First-principles data

At the r2SCAN+rVV10 level, a loss peak (mostly the Ge-H stretch of GeH bonded to three Ge) in the infrared difference spectrum (after less before, reacting groups only, field normal to the surface, 20 cm-1 line width) of the step Si2H6(g) → Si2H5* + H* (at two bonded surface atoms (bare Ge and bare Ge)) on otherwise H-terminated Ge(110) (1.4 nm² cell) (remark: not checked against measurements; this method's intensities are noisy on Si and Ge, and weak ones by twofold or more; the product may have lower forms) shows an equivalent single-line IR intensity of the bleach (peak-height basis, per cell) of 16 km/mol.

According to r2SCAN+rVV10, a loss peak (mostly the O-H stretch of hydrogen-bonded OH bonded to Si; the higher in wavenumber of 2 such) in the infrared difference spectrum (after less before, reacting groups only, field normal to the surface, 20 cm-1 line width) of the step O-H* + HfCl4 → O-HfCl3* + HCl on a-SiO2 with 4.1 surface OH sites per nm² (1.5 nm² cell) (remark: not checked against measurements; one small patch, and a learned potential made the glass; the product may have lower forms) has an equivalent single-line IR intensity of the bleach (peak-height basis, per cell) of 7.7 km/mol.

At the r2SCAN+rVV10 level, a loss peak (mostly the Ge-H stretch of GeH bonded to three Si) in the infrared difference spectrum (after less before, reacting groups only, field normal to the surface, 20 cm-1 line width) of the step Cl* + H* → HCl(g) (at neighbouring atoms of two dimers in one row (Ge-Cl and Ge-H)) on otherwise clean Si(001)-2×1 (2.4 nm² cell) (remark: not checked against measurements; this method's intensities are noisy on Si and Ge, and weak ones by twofold or more; the product may have lower forms) shows an equivalent single-line IR intensity of the bleach (peak-height basis, per cell) of 15 km/mol.

At the r2SCAN+rVV10 level, a loss peak (mostly the O-H stretch of OH bonded to two Al; the higher in wavenumber of 2 such) in the infrared difference spectrum (after less before, reacting groups only, field normal to the surface, 20 cm-1 line width) of the step O-H* + Hf(OMe)4 → O-Hf(OMe)3* + MeOH on α-Al2O3(0001) (hydroxylated, bridging OH: 15.3 nm⁻²) (1.4 nm² cell) (remark: not checked against measurements; the product may have lower forms) shows an equivalent single-line IR intensity of the bleach (peak-height basis, per cell) of 25 km/mol.